CrCuBaTe3 (space group P2_1/m) by DFT (r2SCAN) -> closest atom–atom distance 2.629 Å
Y6Sb5Se (space group C2/m) by DFT (r2SCAN) -> closest atom–atom distance 3.036 Å
Bi3Pd2Sr2 (space group C2/m) by DFT (r2SCAN) -> closest atom–atom distance 2.847 Å
Al5Cu4Co (space group C2/m) by DFT (r2SCAN) -> closest atom–atom distance 2.395 Å
Sn2Ag2Ba3 (space group C2/m) by DFT (r2SCAN) -> closest atom–atom distance 2.916 Å
ZnY6Se5 (space group C2/m) by DFT (r2SCAN) -> closest atom–atom distance 2.797 Å
foordite Nb2SnO6 by hybrid DFT (HSE06) -> closest atom–atom distance 1.822 Å
In2Ga3N3As2 (space group Cm) by DFT (r2SCAN) -> closest atom–atom distance 1.949 Å